Computed values

monoclinic NiCr₂Se₂S₂ (C2/m) by DFT-r2SCAN → calculated direct band gap 0.66 eV
cubic cesium barium rhodium hydride (CsBaRhH₆) (F-43m) by DFT-HSE06 → calculated direct band gap 4.02 eV
KAlF4 (P4/mbm) by DFT-HSE06 → calculated direct band gap 9.69 eV
orthorhombic MgVO(PO₄)F₂ (Aea2) by DFT-HSE06 → calculated direct band gap 3.55 eV
hexagonal lithium nitride (P6/mmm) by DFT-HSE06 → calculated direct band gap 2.22 eV
monoclinic potassium sodium lead oxide (KNaPb₂O₃) (C2) by DFT-r2SCAN → calculated direct band gap 1.91 eV
tetragonal rubidium calcium chloride (Rb₃Ca₂Cl₇) (I4/mmm) by DFT-HSE06 → calculated direct band gap 6.51 eV
monoclinic CdPSeS₂ (C2/m) by rev-vdW-DF2 → calculated direct band gap 1.84 eV
orthorhombic rubidium potassium cobalt hydride (RbKCoH₅) (Pmmm) by DFT-HSE06 → calculated direct band gap 3.07 eV
zinc-blende cadmium telluride by DFT-HSE06 → calculated direct band gap 1.51 eV [observed: band gap 1.5 eV (bulk)]
LiPaN2 (I41/amd) by DFT-HSE06 → calculated direct band gap 3.01 eV
Ba7B16O31 (C2) by DFT-r2SCAN → calculated direct band gap 5.32 eV
SrS4O13 (C2/c) by DFT-HSE06 → calculated direct band gap 6.96 eV
tetragonal lutetium silver telluride (LuAgTe₂) (P-42₁m) by DFT-HSE06 → calculated direct band gap 1.46 eV
monoclinic cesium lithium hafnium sulfide (CsLiHf₂S₅) (Cm) by DFT-HSE06 → calculated direct band gap 2.91 eV, calculated electronic band gap Eg with SOC included 2.61 eV
Zn2SeCl2 (P-4m2) by r2SCAN+rVV10 → calculated direct band gap 2.35 eV